According to r²SCAN+rVV10, I4/mmm Ca4Bi2O(001) on P2/c YTaO4(11-1) has an interfacial work of separation of 0.72 J m-2, a shortest interfacial contact distance of 2.29 Å and an interface dipole Δ of 0.18 eV.

According to r²SCAN+rVV10 with HSE06 band edges, Fm-3m Al(110) on R-3c LaAlO3(10-14) (remark: this method failed a lab check: a barrier's change between two metals on one substrate) has an Ec − EF at the interface of 1.37 eV and an EF − Ev at the interface of 3.87 eV.

At the r²SCAN+rVV10 with HSE06 band edges level, cubic TaN(100) on top of orthorhombic YScO3(100) (remark: this method failed a lab check: a barrier's change between two metals on one substrate) shows an Ec − EF at the interface of 2.14 eV and an EF − Ev at the interface of 4.16 eV.

According to r²SCAN+rVV10, I4/mcm CuAl2(110) on R-3 ZnSnF6(01-12) (remark: this method failed a lab check: work of separation) has an interfacial work of separation of 0.95 J m-2.